DFT results

Formula, Space group, Case, Method, V/N [Å³/atom]
Mn2PtGa, Pmmm, -2% uniaxial strain along [010], DFT (PBEsol), 13.5